DFT results

Within PBE, the (10-10) surface of LiPt [P-6m2] is found to have a surface energy γ of 1.3 J/m².

The (10-11) surface of Ca2Pt3Ga [R-3m] was studied in r²SCAN, where its surface energy γ equals 1.3 J/m².

A (001) slab of CsNi₅InSe₂ [P4/mmm, #123] (no spin) was studied in PBE, where its surface energy γ equals 0.2 J/m².

A (201) slab of La₃PtGe₂ [Pnma, #62] was studied in r²SCAN, where its surface energy γ equals 0.9 J/m².

Within r2SCAN+rVV10, the (001) surface of LaRuP [P4/nmm] is found to have a surface energy γ of 0.5 J/m².

A (101̄0) slab of TcRh [P6̄m2, #187] was studied in r2SCAN+rVV10, where its surface energy γ equals 3.3 J/m².

Within PBE, a (101̄2) slab of ScNbN₂ [P6₃/mmc, #194] is found to have a surface energy γ of 2.3 J/m².

The (20-1) surface of Pb [Fm-3m] was studied in r²SCAN, where its surface energy γ equals 0.3 J/m². Measurements on Pb (Fm-3m) find a mean surface energy of 0.56 J/m² (generally measured just below the melting point).

A (001) slab of NdThP₃Se [P2₁/m, #11] was studied in r²SCAN, where its surface energy γ equals 0.4 J/m².

Within r²SCAN, the (111) surface of Pa [Fm-3m] is found to have a surface energy γ of 1.7 J/m².

Within r2SCAN+rVV10, a (131) slab of CrB-type vanadium monoboride is found to have a surface energy γ of 4.2 J/m².

A (110) slab of AcAlSi [Imma, #74] was studied in r²SCAN, where its surface energy γ equals 1.0 J/m².

A (103) slab of lanthanum oxytelluride (La₂O₂Te) [I4/mmm, #139] was studied in r2SCAN+rVV10, where its surface energy γ equals 0.8 J/m².

Within r2SCAN+rVV10, a (110) slab of InPb₃ [Pm3̄m, #221] is found to have a surface energy γ of 0.5 J/m².

Within PBE, a (101) slab of LaRhAs [I4₁md, #109] is found to have a surface energy γ of 1.1 J/m².

The (110) surface of PtTl2 [Fm-3m] was studied in r2SCAN+rVV10, where its surface energy γ equals 0.8 J/m².